Simulation summary

At the r2SCAN+rVV10 level, ordered W₀.₅Mo₀.₅Te₀.₇₅S₀.₇₅Se₀.₅ in Pm shows an electron band mass of 0.68 m_0.
At the r2SCAN level, Ca₂ScO₃Cl in P4/nmm shows an electron band mass of 0.61 m_0.
According to TASK, LiNbSO₆ in R3 has an electron band mass of 0.88 m_0.
At the LDA level, AgAl2Se3I in Cm shows an electron band mass of 0.17 m_0.
At the r2SCAN level, ZrSi₂C₃ in Pmm2 shows an electron band mass of 0.37 m_0.
According to LDA, Cs4KNaAt6 in C2/m has an electron band mass of 0.25 m_0.
At the mBJ level, Al2SSe2 in Imm2 shows an electron band mass of 0.42 m_0.
According to r2SCAN, GaAsSe₄ in P-42c has an electron band mass of 0.86 m_0.
At the PBEsol+D3(BJ) level, InGaSe₃ in Cmc2₁ shows an electron band mass of 0.11 m_0.
According to PBEsol, Sc2C3N6 in C2/m has an electron band mass of 0.81 m_0.
At the rVV10 level, WMo₂STe₃Se₂ in Cm (remark: doubtful) shows an electron band mass of 0.66 m_0.
According to LDA, ordered Ga₀.₅Al₀.₅As₀.₇₅Sb₀.₂₅ in Fmm2 has an electron band mass of 0.13 m_0.
According to LDA, Rb4SSe in P4/mmm has an electron band mass of 0.31 m_0.
At the HSE12 level, Cs2CdGeCl6 in Fm-3m shows an electron band mass of 0.32 m_0.
According to r2SCAN, Na₆S₂Se in I4/mmm has an electron band mass of 0.30 m_0.
According to PBEsol, Li2SrS2 in P-3m1 has an electron band mass of 0.66 m_0.
According to mBEEF, ordered Sc₀.₂₅Ga₀.₂₅Al₀.₅N in P3m1 has an electron band mass of 0.97 m_0.
At the r2SCAN level, LiNbIrTl in F-43m shows an electron band mass of 0.38 m_0.
According to r2SCAN, Ba2PtSe in P4/mmm (remark: doubtful: two programs disagree under PBEsol) has an electron band mass of 0.33 m_0.
At the r2SCAN level, Au₃TaSe₄ in P-43m (remark: doubtful: two programs disagree under PBEsol) shows an electron band mass of 0.19 m_0.
According to rev-vdW-DF2, Zr₂TiS₃H₃Cl₃ in Cm has an electron band mass of 1.56 m_0.
At the WC level, ordered Cd₀.₂Zn₀.₈S₀.₂Se₀.₈ in I-4m2 shows an electron band mass of 0.10 m_0.
At the PBEsol level, ordered Na₀.₅Li₀.₅NbO₂ in P-3m1 (superlattice with 1/1 periodicity) shows an electron band mass of 1.24 m_0.
At the r2SCAN level, Ca2CuO2Br in R-3m (remark: doubtful) shows an electron band mass of 1.07 m_0.